{"formula": "ZnSnSb2", "sg": "I-42d", "case": "-2% biaxial strain in the (110) plane", "xc": "MACE-MPA-0 (machine-learned potential)", "volume per atom [Å3/atom]": 31.5}
{"formula": "Sr2ScIn3O8", "sg": "R-3m, #166", "xc": "HSE06 hybrid DFT", "volume per atom [Å3/atom]": 14.9}
{"formula": "HZO", "sg": "Pm, #6", "xc": "r2SCAN meta-GGA", "volume per atom [Å3/atom]": 11.3}
{"formula": "Ir4Mn", "sg": "R-3m", "xc": "r2SCAN meta-GGA", "remark": "not the ground state", "volume per atom [Å3/atom]": 14.2}
{"formula": "Nb2V2Pt", "sg": "P2/m", "xc": "r2SCAN meta-GGA", "volume per atom [Å3/atom]": 15.5}
{"formula": "Mg2Cu4SiGeS6Se2", "sg": "Cm", "case": "at 15 GPa", "xc": "SevenNet-0 (machine-learned potential)", "volume per atom [Å3/atom]": 16.6}
{"formula": "Mn5Co6Si", "sg": "Immm, #71", "xc": "DFT (PBEsol)", "volume per atom [Å3/atom]": 11.0}
{"formula": "TaCoPd6", "sg": "P-6m2, #187", "xc": "DFT (PBEsol)", "volume per atom [Å3/atom]": 14.4}